## Pd9AgBi2 [P4/mmm], Au substituting for Pd (site 2 of 4), 1 in 18
PBEsol results
electronic density of states near the Fermi level (within about 0.4 eV): 0.576 states/eV per atom

## Al7InP8 [P-3m1]
PBEsol results
electronic density of states near the Fermi level (within about 0.4 eV): 0.212 states/eV per atom
ΔE_mix vs. P63/mmc AlP and P63/mmc InP: 30.27 meV atom⁻¹

## Pt3Si [C2/m], As substituting for Si, 1 in 8
r2SCAN+SOC results
electronic density of states near the Fermi level (within about 0.4 eV): 0.313 states/eV per atom

## Zr8Bi [I4/mmm]
LDA results
electronic density of states near the Fermi level (within about 0.4 eV): 1.200 states/eV per atom